Simulation summary

Within HSE06-D3(BJ)//r2SCAN+rVV10 with a CCSD(T) cluster correction, the etch step (*Si)3Si(CH3) + H2O(g) → (*Si)2Si(CH3)(OH) + *SiH (H2O breaking the Si-Si back bond) on CH$_{3}$/Si(111) at 1 ML coverage (one CH$_{3}$ on every topmost Si) (computational cell spanning 1.15 nm² in the surface plane) (remark: not checked against measurements) is found to have a binding energy of the reactant to the surface (negative if bound) of -0.09 eV and a ΔE (separated reactants → product) of 0.83 eV.

The reaction O-H* + SiH(NMe2)3 → O-Si(NMe2)3* + H2 (first ligand exchange) on a-SiO$_{2}$ at a surface coverage of 4.1 OH/nm² (calculated in a cell of 1.45 square nanometers) was studied in HSE06-D3(BJ)//r2SCAN+rVV10 with a ωB97M-V cluster correction (remark: not checked against measurements; one patch of a glass that a learned potential made), where its initial-state adsorption energy ΔE$_{ads}$ (negative if energetically favourable) equals -1.32 eV, its E(separated products) − E(separated reactants) equals -1.89 eV and its energy of the adsorbed products relative to the separated reactants, prior to desorption equals -1.74 eV.